We ran HISS on tetragonal CoPt2 (space group I4/mmm, #139) and found that its computed band gap is 0.0 eV. When the (010) monoclinic CaMg5Se6 surface (space group C2/m, #12) (t_film = 17.6 Å) is calculated with HSE06, the average distance from each atom to its closest neighbor is 2.658 Å, the film thickness (nucleus to nucleus) is 16.07 Å and the closest atom–atom distance is 2.587 Å. When the point defect Ta_Mo in orthorhombic IrMoO5 (space group Amm2, #38) (1/4 substitution) is calculated with PBEsol (remark: doubtful: the average over energy may be far from the value at the Fermi level itself, and can even change the other way), the DOS near E_F (about ±0.4 eV) is 0.271 states/eV per atom. We ran LDA on the point defect Si_As (next to 4 Al) in trigonal Al2BP2As (space group P3m1, #156) (1/8 substitution) (remark: doubtful: it includes the strain energy of another functional's geometry) and found that its ΔE_sub is 1.6 eV. We ran HSE06 on a neutral S vacancy (site 2 of 3) in Zn6S5Se (space group C222) (24-atom cell) and found that its average outward displacement of the defect's nearest neighbors is -0.066 Å and its largest displacement magnitude among host-lattice atoms is 0.657 Å. When a neutral Cu vacancy (site 1 of 5) in Cu5Si (space group Cm) (36-atom cell) is calculated with MS-B86bl, the DOS near E_F (about ±0.4 eV) is 0.303 states/eV per atom. When the point defect Cr_Mo (site 2 of 3) in monoclinic WMo3S2Se6 (space group Pm, #6) (1/6 substitution) is calculated with HSE06 (remark: doubtful: it includes the strain energy of another functional's geometry), the ΔE_sub is 2.0 eV. We ran MACE-MPA-0 (machine-learned potential) on ZrTaO4 (space group P21/c) and found that its E_f is -3.1 eV/atom. When the (10-10) hexagonal MgFe2 surface (space group P6_3/mmc, #194) (t_film = 8.3 Å) is calculated with WC, the magnetic moment is 1.6 μB/atom. When the (010) orthorhombic MoRhP surface (space group Pnma, #62) (t_film = 5.8 Å) is calculated with r2SCAN, the average distance from each atom to its closest neighbor is 2.299 Å, the film thickness (nucleus to nucleus) is 4.403 Å and the closest atom–atom distance is 2.278 Å. We ran PBEsol on rhombohedral TiCoAl2 (space group R-3m, #166) and found that its magnetic moment is 0.2 μB/atom. We ran LDA on a neutral Se-on-Te antisite in Zn4Se3Te (space group I-42m) (32-atom cell, from the pure elements) (remark: doubtful: it includes the strain energy of another functional's geometry) and found that its formation energy is -0.4 eV. When the point defect Li_Ag in orthorhombic AgCu7 (space group Fmmm, #69) (1/4 substitution) is calculated with PBEsol, the DOS near E_F (about ±0.4 eV) is 0.298 states/eV per atom. We ran BEEF-vdW on the (110) XA-type Fe2CoSi surface (t_film = 5.9 Å) and found that its computed band gap is 0.0 eV. When a slab cut parallel to the (001) plane of V2W5 (~14 Å thick ({310} of the parent cubic lattice), outermost W replaced by Ta) is calculated with WC, the computed band gap is 0.0 eV. We ran PET-MAD-S 1.6 (machine-learned potential) on cubic Cs2KIrH6 (space group Fm-3m, #225) and found that its cell volume per atom is 18 Å^3/atom.